According to PBEsol, Sr2Ba2P2O (I4/mmm) (remark: without LO-TO splitting) has a highest zone-center phonon of 342 cm⁻¹.

At the HSE06 level, ordered Sn0.125Si0.875 (Cm) ((001)-plane biaxial strain: -0.8%) (remark: without LO-TO splitting) shows a highest zone-center phonon of 523 cm⁻¹.

At the PBEsol level, ordered Ge1.5Sn0.5O3 (R-3) (remark: without LO-TO splitting) shows a highest zone-center phonon of 752 cm⁻¹.

At the HSE06+D3(BJ) level, ZnNaCl3 (Cmc21) (remark: without LO-TO splitting) shows a highest zone-center phonon of 334 cm⁻¹.

According to LDA, Be4S3O (P-43m) (remark: without LO-TO splitting) has a highest zone-center phonon of 712 cm⁻¹.

According to PBEsol, AlCd2NaSe3S (Cm) (remark: without LO-TO splitting) has a highest zone-center phonon of 419 cm⁻¹.

According to HSE06, AlV2C MAX phase (P63/mmc) (remark: without LO-TO splitting) has a highest zone-center phonon of 713 cm⁻¹.

At the PBEsol level, AuNaRb3ICl2 (Pm) (under +0.75% shear between [100] and [010]) (remark: without LO-TO splitting) shows a highest zone-center phonon of 148 cm⁻¹.

According to MACE-MPA-0 (machine-learned potential), Nb2Si3C5 (P3m1) (remark: without LO-TO splitting) has a highest zone-center phonon of 708 cm⁻¹.

According to PBEsol, Rb2MnBr4 (I4/mmm) (remark: not the ground state; without LO-TO splitting) has a highest zone-center phonon of 158 cm⁻¹.

According to r2SCAN, ZnCuAu2 (P4/mmm) (remark: without LO-TO splitting) has a highest zone-center phonon of 166 cm⁻¹.

According to PET-MAD-S 1.6+D3(BJ) (machine-learned potential), ZnCsAs (C2/m) (remark: without LO-TO splitting) has a highest zone-center phonon of 257 cm⁻¹.